Computed values

Within HISS, the (1 0 0) face of K2Sn3Te5 (potassium tin telluride) (C2/m) (13.6 Å film) is found to have an electron affinity χ of 3.42 eV.
Within MS2, Ag3BiCsRb2Sb (R3m) is found to have a computed VBM–CBM gap of 1.27 eV.
The point defect Bi_Ge in As2GeLa4 (I-42d) (1 in 4) was studied in GGA-PBEsol, where its substitution energy E_sub equals -0.06 eV.
Within TM, the (101) surface of Pd2AgCu3 (P4/mmm) (5.7 Å film) is found to have a near-Fermi-level density of states (DOS, window half-width ≈ 0.2 eV) of 0.381 states/eV per atom.
Within HISS, the point defect V_Sc⁰ (next to 7 Ag, 1 Bi and 6 Sc) in Sc6Ag5Bi intermetallic (Immm) (24-atom cell) is found to have a near-Fermi-level density of states (DOS, window half-width ≈ 0.4 eV) of 0.540 states/eV per atom.
Within r²SCAN, the point defect P_Al⁰ (site 1 of 5) in Al5As3In2P4 (R3m) (42-atom cell) is found to have an average outward breathing displacement of the defect's nearest neighbours of 0.033 Å and a largest displacement magnitude among host-lattice atoms of 0.139 Å.
HfTa2Si2 (hafnium tantalum silicide) (P4/mbm) was studied in r²SCAN, where its lattice constant a equals 6.823 Å, its unit-cell parameter c equals 3.483 Å, its ρ equals 12.22 g cm⁻³, its mean nearest-neighbour (NN) spacing equals 2.558 Å and its average nearest-neighbor distance around Si (CN = 9) equals 2.645 Å.
Within SCAN, Al4As2GaN3 (P1) (remark: doubtful: it includes the strain energy of another functional's geometry) is found to have a formation energy of -0.79 eV/atom.
The point defect Y_Sr in SrMg6Ag2 intermetallic (P4/mmm) (1 in 4) was studied in HSE (remark: doubtful: it includes the strain energy of another functional's geometry), where its substitution energy E_sub equals 0.14 eV.
Within GGA-PBEsol, the (11-20) face of AgZn2Ga intermetallic (R3m) (4.4 Å film) is found to have an E_surf of 0.92 J/m^2.
CaY2Se4 (calcium yttrium selenide) (Imma) was studied in MS1 (remark: doubtful: it includes the strain energy of another functional's geometry), where its formation energy equals -2.06 eV/atom.
Within GGA-PBEsol, a neutral Mo vacancy (site 2 of 6) in HfVMo14 (Cmmm) (32-atom cell) is found to have a near-Fermi-level density of states (DOS, window half-width ≈ 0.4 eV) of 0.678 states/eV per atom.
Within DFT-LDA, the (11-20) face of N2S2SiV2 (P-6m2) (4.5 Å film) (remark: doubtful: it includes the strain energy of another functional's geometry) is found to have an E_surf of 2.07 J/m^2.
Within GGA-PBEsol, the (11-20) face of BaScIrO6 (barium scandium iridium oxide) (P312) (10.6 Å film) is found to have an IP of 5.72 eV.
Within r²SCAN, the (1 0 1) face of Ta4Pt5Zn intermetallic (P4/mmm) (5.6 Å film) is found to have an E_surf of 2.48 J/m^2.
The point defect V_La⁰ in SrMgLaIn intermetallic (F-43m) (32-atom cell) was studied in GGA-PBEsol, where its near-Fermi-level density of states (DOS, window half-width ≈ 0.4 eV) equals 0.718 states/eV per atom.
The point defect Mg_Al⁰ in Mg2IrAl3 intermetallic (R-3m) (24-atom cell, from the pure elements) was studied in r²SCAN, where its formation energy equals 0.51 eV.
The point defect V_Te⁰ in Br4I2Rb2Te (I4/m) (36-atom cell) was studied in r²SCAN, where its average outward breathing displacement of the defect's nearest neighbours equals -0.427 Å and its largest displacement magnitude among host-lattice atoms equals 2.299 Å.
The point defect P_Se (site 1 of 5) in S5Se5Ta2W3 (Cm) (1 in 15) was studied in MACE-MPA-0 (machine-learned potential) (remark: doubtful: it includes the strain energy of another functional's geometry), where its substitution energy E_sub equals 0.95 eV.
Within HSE, SrO (strontium oxide) (P6_3/mmc) is found to have a lattice constant a of 4.263 Å, a unit-cell parameter c of 5.138 Å, a ρ of 4.256 g cm⁻³, a mean nearest-neighbour (NN) spacing of 2.461 Å and a minimum interatomic distance of 2.461 Å. Measurements on SrO (Fm-3m) find a density of 5.009 g/cm³ (298 K).
Within GGA-PBEsol, a (100) film of Ti5Sn (about 8 Å thick, with Zr for the outermost Ti) is found to have a workfunction of 4.13 eV.
Within r²SCAN, the (1 1 0) face of TiRhCoSn intermetallic (F-43m) (4.4 Å film) (remark: not the ground state; doubtful) is found to have a workfunction of 4.42 eV.
Within optB88-vdW, the point defect I_Te (site 2 of 7) in CdHg6Te7 (cadmium mercury telluride) (Cm) (1 in 21) (remark: doubtful: it includes the strain energy of another functional's geometry) is found to have a substitution energy E_sub of -0.37 eV.
Within TPSS, Ba2CaGa2P4 (barium calcium gallium phosphide) (C2/m) (remark: doubtful: it includes the strain energy of another functional's geometry) is found to have a formation energy of -0.95 eV/atom.